compound	symmetry	case	method	remark	result
tetragonal TiWAl6	P4/mmm	-	DFT-PBEsol	-	volume 15.1 Å³/atom
orthorhombic SrHfO3	Pnma	(100) slab, film 11.5 angstroms in thickness	DFT-PBEsol	-	ionization energy 5.87 eV
Rb2Pd3Te4	Fddd	-	DFT-r2SCAN	-	volume 32.1 Å³/atom
hexagonal TaNbN2	P-6	-	PET-OMat-S (machine-learned potential)	-	shear modulus (Hill average) 168.9 GPa; Young's modulus (Hill average) 425.1 GPa; elastic constant C11 490.4 GPa; elastic constant C12 213.1 GPa; elastic constant C13 158.1 GPa; elastic constant C33 605.9 GPa
rhombohedral ScZnAlO4	R3m	-	DFT-PBE	-	mean electron effective mass 0.41 m_e
rhombohedral Mg3Ni3As4	R3m	Li substitutional on Mg (Li_{Mg}), 1 out of 9	DFT-PBE	doubtful: it includes the strain energy of another functional's geometry	substitution energy -0.19 eV
orthorhombic RuNiSi2	Pmn2_1	-	DFT-r2SCAN	-	formation energy -0.60 eV/atom
orthorhombic TaTiSi2	Cmmm	(100) slab, film 8.9 angstroms in thickness	DFT-PBE	-	mean distance to the nearest neighbour 2.577 Å; distance between the film's outermost nuclei 7.238 Å; shortest distance between two atoms 2.535 Å
trigonal Li2ClBr	P3m1	(11-20) slab, film 4.0 angstroms in thickness	DFT-HSE06	-	electron affinity 1.68 eV
tetragonal HfNi2Si2	I4/mmm	Sb substitutional on Si (Sb_{Si}), 1 out of 10	DFT (LDA)	-	density of states within about 0.4 eV of the Fermi level 0.492 states/eV per atom
Nb3CN2	Immm	(001) surface, 9.5 Å film	LDA (VWN)	-	density of states within about 0.2 eV of the Fermi level 0.481 states/eV per atom
rhombohedral GeSb2Se4	R3m	ultrathin sheet, layer number N = 1	DFT (LDA)	doubtful	electron affinity 5.72 eV